Simulation summary

Task: estimate the hybrid DFT (HSE06) result for the (001) facet of NiVO<sub>4</sub> (space group No. 12) (6.0 Å thick).
Answer: net magnetization 0.17 Bohr magnetons per atom

Task: estimate the DFT (r2SCAN) result for the (101) surface of VRu3Ge2 (space group P4/mmm) (8.5 Å film).
Answer: net magnetization 0.00 Bohr magnetons per atom

Task: estimate the hybrid DFT (HSE06) result for a slab cut parallel to the (110) plane of MnPd<sub>4</sub>Cu<sub>4</sub> (around 11 Å in thickness, indices relative to the ordered structure's axes, outermost Cu exchanged for Au).
Answer: net magnetization 0.53 Bohr magnetons per atom

Q: What does r²SCAN+rVV10 give for the (100) facet of melilite-type Ba<sub>2</sub>CuGe<sub>2</sub>O<sub>7</sub> (4.2 Å thick)?
A: The net magnetization is 0.08 Bohr magnetons per atom.

Task: estimate the vdW-DF-cx result for a slab cut parallel to the (110) plane of FePd<sub>2</sub>Zn (~8 Å thick, outermost Zn replaced by Ga).
Answer: net magnetization 0.83 Bohr magnetons per atom

Q: What does DFT-PBEsol give for the (101) facet of Fe<sub>5</sub>Ir (space group No. 123) (8.0 Å thick)?
A: The net magnetization is 2.17 Bohr magnetons per atom.

Q: What does DFT (r2SCAN) give for the (100) facet of plutonium oxyfluoride (PuOF) (space group No. 129) (7.8 Å thick)?
A: The net magnetization is 1.67 Bohr magnetons per atom.

Q: What does r²SCAN+rVV10 give for AgCrTe2 (space group R-3m)?
A: The net magnetization is 0.75 Bohr magnetons per atom.

Task: estimate the DFT (LDA) result for the (110) facet of SrV<sub>3</sub>O<sub>8</sub> (space group No. 12) (4.7 Å thick).
Answer: net magnetization 0.08 Bohr magnetons per atom

Q: What does r²SCAN+rVV10 give for the (110) facet of FePd<sub>3</sub>Cu (space group No. 63) (7.6 Å thick)?
A: The net magnetization is 0.88 Bohr magnetons per atom.

Q: What does HSE12 give for the (001) facet of MnAl<sub>2</sub>Ge (space group No. 63) (15.7 Å thick)?
A: The net magnetization is 0.61 Bohr magnetons per atom.

Task: estimate the hybrid DFT (HSE06) result for Y<sub>4</sub>Co<sub>4</sub>InGa (space group No. 83) (remark: doubtful: it relaxed to a cell whose proportions differ from the given one's by over 8%).
Answer: net magnetization 0.46 Bohr magnetons per atom

Q: What does HISS give for Ru<sub>3</sub>Co<sub>2</sub>Ni<sub>2</sub> (space group No. 8)?
A: The net magnetization is 1.46 Bohr magnetons per atom.

Task: estimate the DFT (LDA) result for the (010) surface of UAs2 (space group Pnma) (7.6 Å film).
Answer: net magnetization 0.67 Bohr magnetons per atom

Q: What does r²SCAN+D3(BJ)-ATM give for the (001) surface of CuZrF6 (space group C2/m) (4.1 Å film)?
A: The net magnetization is 0.12 Bohr magnetons per atom.

Q: What does HSEsol give for the (010) facet of KRuPb<sub>2</sub>O<sub>6</sub> (space group No. 14) (12.5 Å thick)?
A: The net magnetization is 0.16 Bohr magnetons per atom.

Task: estimate the DFT-PBEsol result for the (001) surface of UBiTe (space group P4/nmm) (8.9 Å film).
Answer: net magnetization 0.87 Bohr magnetons per atom

Q: What does DFT-PBEsol give for the (100) facet of MoCoGa (space group No. 107) (11.0 Å thick)?
A: The net magnetization is 0.14 Bohr magnetons per atom.

Task: estimate the DFT-PBEsol result for the (11-20) facet of Co<sub>2</sub>Cu<sub>5</sub> (space group No. 166) (5.0 Å thick).
Answer: net magnetization 0.50 Bohr magnetons per atom

Task: estimate the hybrid DFT (HSE06) result for the (100) facet of Fe<sub>5</sub>Ga (space group No. 12) (6.9 Å thick).
Answer: net magnetization 2.45 Bohr magnetons per atom

Q: What does DFT-PBEsol give for the (100) facet of Pd<sub>3</sub>Ni<sub>7</sub> (space group No. 12) (12.7 Å thick)?
A: The net magnetization is 0.61 Bohr magnetons per atom.

Q: What does hybrid DFT (HSE06) give for a slab cut parallel to the (11-20) plane of Co<sub>2</sub>Ni<sub>7</sub> (approx. thickness: 8 Å, orientation: {211} (parent cubic basis), substitution: Fe for outermost Ni)?
A: The net magnetization is 1.48 Bohr magnetons per atom.

Task: estimate the DFT-PBEsol result for the (0001) facet of Fe<sub>4</sub>CoGa<sub>2</sub> (space group No. 166) (11.6 Å thick).
Answer: net magnetization 1.28 Bohr magnetons per atom

Q: What does DFT (r2SCAN) give for the (100) surface of YNiO3 (space group Pnma) (11.0 Å film)?
A: The net magnetization is 0.20 Bohr magnetons per atom.